Computed values

Task: estimate the DFT-LDA result for the (001) surface of cubic PtBi2 (13.4 Å slab).
Answer: density of states within about 0.2 eV of the Fermi energy 0.402 states/eV per atom